{"compound": "MgZr4Ru5", "space_group": "P4/mmm", "method": "r²SCAN", "unscreened plasma energy of the conduction electrons [eV]": 4.85, "smallest eigenvalue of the unscreened plasma frequency tensor [eV]": 4.49, "energy of the lowest plasmon mode [eV]": 12.30, "αs (opaque sample) [%]": 45, "luminous transmittance of a 10 nm thick film [%]": 24, "hyperbolic spectral bandwidth Δ(ħω) [eV]": 0.00}
{"compound": "Mg2Cu3", "space_group": "Cmce", "method": "r²SCAN", "unscreened plasma energy of the conduction electrons [eV]": 6.82, "smallest eigenvalue of the unscreened plasma frequency tensor [eV]": 5.80, "energy of the lowest plasmon mode [eV]": 11.05, "Q_LSP (−ε′/ε″) at 633 nm": 2.4, "αs (opaque sample) [%]": 19, "luminous transmittance of a 10 nm thick film [%]": 39}